DFT results

formula & symmetry & system & functional & remark & surface energy γ [J/m2] \\
\hline
Ru2OBr2Cl4 & Cm & (20-3) surface & r2SCAN+rVV10 & - & 0.16 \\
Cu$_2$BeGeSe$_4$(110) surface & I-4 & - & r2SCAN+rVV10 & - & 0.86 \\
Co3NiAlSi3 & P21 & (10-2) surface, no spin & r²SCAN & - & 2.18 \\
Cs$_3$AgO(21-30) surface & P6$_3$/mmc & - & r²SCAN & perhaps lowered by a distortion & 0.12 \\
P$_3$N$_5$(021) surface & Pnnm & - & r²SCAN & - & 0.96 \\
Ba$_3$B$_{19}$O$_7$(100) surface & C2 & - & r²SCAN & - & 0.59 \\
Nb2V3Ge & R-3m & (0001) surface & GGA-PBEsol & - & 2.65 \\
luzonite Ga$_3$AlAs$_4$(100) surface & P-43m & - & r²SCAN & - & 0.96 \\
CaIrO3 & Pnma & (121) surface & r²SCAN & - & 1.53 \\
Lu$_3$MgZrN$_5$(010) surface & Cm & - & r²SCAN & - & 1.28 \\
Fr$_4$RaSr$_2$CaBi$_4$(001) surface & Pmn2$_1$ & - & r2SCAN+rVV10 & - & 0.38 \\
TaNb$_7$Mn$_{16}$Sn$_8$(100) surface & F-43m & - & r²SCAN & - & 1.35 \\
MgAl$_6$As$_4$Te$_4$(110) surface & F-43m & - & r²SCAN & - & 0.65 \\
HfMn$_3$Co$_3$Ru(02-21) surface & R-3m & - & r²SCAN & - & 2.24 \\
Zr2Ir3Pt3 & P4mm & (113) surface & r²SCAN & - & 2.45 \\
Mn$_3$Pd(321) surface & Pm-3n & - & r²SCAN & - & 1.65 \\
HfFeNi4 & F-43m & (111) surface & r²SCAN & - & 2.28 \\
ε1-Cu3Ge & Pmmn & (201) surface & r²SCAN & - & 1.06 \\
CsFeO2 & Pnma & (101) surface & r2SCAN+U & - & 0.73 \\
Cu$_3$GaTe$_4$(110) surface & I-42m & - & r2SCAN+rVV10 & - & 0.56 \\
Pt$_3$AlO$_2$(01-14) surface & P3m1 & - & r²SCAN & - & 1.58 \\
(NH$_4$)$_5$KTa$_6$Cl$_{20}$(001) surface & Cm & - & r²SCAN & may be polar & 0.16 \\
Rh2RuO6 & P42/mnm & (103) surface & r²SCAN & - & 1.68 \\
KBaAuTe & P4/nmm & (201) surface & r²SCAN & - & 0.33 \\
K$_3$NaAg$_4$(NO$_3$)$_4$F$_4$(011) surface & Pm & - & r²SCAN & - & 0.27 \\
Cr3TeSe2 & Cmcm & (110) surface & r2SCAN+rVV10 & - & 0.67 \\
SrHoCuFeO$_5$(101) surface & P4mm & - & r2SCAN+U & may be polar & 1.12 \\
Mn$_2$NbGa(100) surface & Fm-3m & - & r2SCAN+rVV10 & - & 2.09 \\
LiLa3HfTiO9 & P1 & (10-2) surface & r²SCAN & - & 1.29 \\
Ca$_2$MgS$_3$(101) surface & Pnma & - & r²SCAN & - & 0.51 \\
ZrFe$_4$Si$_2$(010) surface & Pnnm & - & r²SCAN & - & 2.31 \\
Ir2FeAl & Fm-3m & (331) surface & r²SCAN & - & 2.49 \\